Calculated properties

PBEsol run on HfVMn (space group Imma, no. 74) finished: ΔHf = -0.26 eV per atom
PET-OMAD-S (machine-learned potential) run on TaTiCSi (space group R3m) finished: lowest ω_opt(Γ) (< 0 if imaginary) = 148.9 cm-1